crystal & case & theory & remark & result \\
\hline
thermal ALD of CuAl2 on Al-terminated θ-CuAl2(001) from Cu(P(CH3)3)Cp, then Al(C2H5)3 & doses: 10 Pa for 2 s then 100 Pa for 10 s, with 5 s purges & a mean-field microkinetic model on r²SCAN+rVV10//rev-vdW-DF2 (worse than guessing on published processes) & this model missed its lab check; the precursor already loosens a ligand as it lands; the model has no sink for the precursor's carbon, so any that stays limits growth; saturation is unsure, as dense layers rebuild the surface; growth, off the film's composition, with solid C favoured; the co-reactant alone keeps depositing its own metal & net number of Al atoms deposited per unit area per cycle at 400 °C 2.2 atoms/nm²; net number of Cu atoms deposited per unit area per cycle at 400 °C 2.0 atoms/nm² \\
Cl dopant at the O site of amorphous In-Zn-O with cation ratio In:Zn = 2:1 & fourfold oxygen site, bonds before substitution 2.11, 2.14 and 2.16 Å to In and 2.39 Å to Zn, ε$_{F}$ at the CBM, ½Cl$_{2}$ and ½O$_{2}$ as references & HISS & a learned potential made the glass; not checked against measurements; one site in one model; includes a lasting rearrangement of the glass & E$_{form}$, charge state -1 2.40 eV \\